Within DFT (LDA), a two-dimensional crystal of GeSe (germanium selenide) is found to have a frequency of the lowest Γ-point optical mode (negative values denote imaginary frequencies) of 76.45 cm⁻¹.